With derived from G0W0@HSE06, we obtain for Ba1 F4 Pt1 [I4/mcm] an E_g(G0W0) − E_g(HSE06) of 2.50 eV.
Calculations on calcium peroxide [Pnma] (start: HSE06) with derived from G0W0@HSE06 yield an E_g(G0W0) − E_g(HSE06) of 1.72 eV.
Calculations on BaPtF6 [R-3] with derived from G0W0@HSE06 yield an E_g(G0W0) − E_g(HSE06) of 2.51 eV.
Calculations on Cr1 F3 K1 O2 [Pmm2] with derived from G0W0@HSE06 yield an E_g(G0W0) − E_g(HSE06) of 2.04 eV.